Calculated properties

Mg$_{4}$ScZn$_{5}$ [P4/mmm] by MACE-MPA-0 (machine-learned potential) → formation energy -0.15 eV/atom
(100)-oriented Si$_{2}$CGe surface [Fmm2], film thickness 7.0 Å by GGA-PBEsol → surface energy 1.16 J m-2
(100)-oriented LiMgBN$_{2}$ surface [I$\bar{4}$m2], film thickness 7.6 Å by HSEsol (remark: doubtful: it includes the strain energy of another functional's geometry) → surface energy 0.76 J m-2
ordered Sn$_{0.5}$Ge$_{0.5}$SeS [P1] by TM (remark: doubtful: it includes the strain energy of another functional's geometry) → formation energy -0.37 eV/atom
Ag$_{4}$Sn$_{2}$Se$_{5}$ [C2/m], Bi-on-Sn substitution, 1/6 substitution by r²SCAN → density of states within about 0.4 eV of the Fermi energy 0.416 states/eV per atom
CoCuCrS$_{4}$ [P222] by rVV10 → bulk modulus B 32 GPa
Hf3Ta3NbC7 [P1], neutral Hf vacancy (site 3 of 3), 28-atom cell by HSE → density of states within about 0.4 eV of the Fermi energy 0.175 states/eV per atom
Sc3CoGa3Sn2 [P-62m] by GGA-PBEsol (remark: without LO-TO splitting) → maximum zone-center phonon frequency (no LO-TO splitting) 248 cm⁻¹
(110)-oriented Mn$_{2}$GaGe surface [I4mm], film thickness 7.7 Å by r²SCAN → density of states within about 0.2 eV of the Fermi energy 0.454 states/eV per atom, spin polarization near E$_{F}$ -15.03 %, maximum site-projected spin moment 4.004 Bohr magnetons
(110)-oriented Zr$_{2}$Pt$_{2}$GaBi surface [I$\bar{4}$2d], film thickness 4.5 Å by LDA → calculated E$_{gap}$ 0.00 eV
(010)-oriented WSi$_{2}$C$_{3}$ surface [Imm2], film thickness 19.1 Å by HSE → workfunction 5.37 eV
(100)-oriented W$_{3}$Si$_{4}$ surface [I4/mmm], film thickness 4.8 Å by r2SCAN+SOC → surface energy 2.93 J m-2
(11$\bar{2}$0)-oriented ScTlGeCl$_{6}$ surface [P312], film thickness 10.0 Å by LDA → CBM depth below vacuum 3.72 eV
TlHgInBr$_{5}$Cl [P1] by r²SCAN → formation energy -0.99 eV/atom
Ca$_{6}$ZrSe$_{8}$ [Fm$\bar{3}$m], neutral Zr on the Ca site, 30-atom supercell, elemental reference states by PET-OMat-S+D3(BJ) (machine-learned potential) → E$_{f}$ 2.19 eV
TaMoSe$_{2}$Te$_{2}$ [P3m1], As-on-Te substitution (site 1 of 4), 1/12 substitution by r2SCAN+rVV10 (remark: doubtful: it includes the strain energy of another functional's geometry) → substitutional energy 0.79 eV
(010)-oriented Sc$_{6}$Se$_{5}$S surface [C2/m], film thickness 11.4 Å by r²SCAN → surface energy 0.84 J m-2
BaSrPt2Sn6 [Amm2] by SevenNet-l3i5 (machine-learned potential) → G$_{VRH}$ 10.70 GPa, isotropic Young's modulus in the Voigt–Reuss–Hill (VRH) scheme 30.45 GPa, maximum zone-centre vibrational frequency of the computational cell 158.6 cm⁻¹, excess enthalpy over a mechanical mixture of I4mm BaPtSn$_{3}$ and I4mm SrPtSn$_{3}$ 0.185 meV atom⁻¹, ν$_{H}$ 0.423, polycrystalline longitudinal elastic wave velocity v$_{l}$ 3.160 km/s
KTlO2 [R-3m], (11-20) surface, 3.4 Å film by mBEEF (remark: doubtful: it includes the strain energy of another functional's geometry) → surface energy 0.40 J m-2
(100)-oriented TaW$_{6}$ surface [I4/mmm], film thickness 6.3 Å by HSE → calculated E$_{gap}$ 0.00 eV
alpha-MoB2 [P6/mmm], Zr substituting for Mo, 5.56% Zr by HSE → density of states within about 0.4 eV of the Fermi energy 0.385 states/eV per atom
WSe$_{6}$ICl$_{6}$ [P$\bar{1}$], S-on-Se substitution (site 3 of 3), 1/12 substitution by r2SCAN+D3(BJ) → lattice constant a 6.675 Å, b lattice parameter 7.387 Å, lattice constant c 7.976 Å, mean distance between the dopant and its 2 nearest neighbours 2.211 Å, lattice volume change on a per-atom basis -0.653 %
(001)-oriented ScFe$_{4}$P$_{2}$ surface [P4$_{2}$/mnm], film thickness 5.3 Å by r²SCAN → density of states within about 0.2 eV of the Fermi energy 0.431 states/eV per atom, spin polarization near E$_{F}$ -33.60 %, maximum site-projected spin moment 2.800 Bohr magnetons
Ni$_{2}$BiS [Pmma], atomically thin sheet, 2L by LDA → density of states within about 0.2 eV of the Fermi energy 0.562 states/eV per atom